Simulation summary

crystal	space group	case	functional	result
niobium germanide NbGe₂	P6₂22	r2SCAN-relaxed structure	DFT-PBEsol	product of bulk resistivity and electron mean free path for current along a, with constant mean free path 17.2 ×10⁻¹⁶ Ω m²; ρλ along the c axis at constant λ 18.2 ×10⁻¹⁶ Ω m²; ρλ product (constant mean free path, from the direction-averaged conductivity) 17.5 ×10⁻¹⁶ Ω m²
SrPt3Al2	P6/mmm	r2SCAN structure	DFT-HSE06	product of bulk resistivity and electron mean free path for current along a, with constant mean free path 38.2 ×10⁻¹⁶ Ω m²; ρλ along the c axis at constant λ 7.44 ×10⁻¹⁶ Ω m²; ρλ product (constant mean free path, from the direction-averaged conductivity) 16.1 ×10⁻¹⁶ Ω m²
L21 AgAuZn₂	-	r2SCAN-relaxed structure	LAK	ρλ at constant λ 8.61 ×10⁻¹⁶ Ω m²
calcium nickel arsenide Ca₂Ni₁₂As₇	P6̄	r2SCAN-relaxed structure	DFT-HSE06	product of bulk resistivity and electron mean free path for current along a, with constant mean free path 31.2 ×10⁻¹⁶ Ω m²; ρλ along the c axis at constant λ 9.62 ×10⁻¹⁶ Ω m²; ρλ product (constant mean free path, from the direction-averaged conductivity) 17.9 ×10⁻¹⁶ Ω m²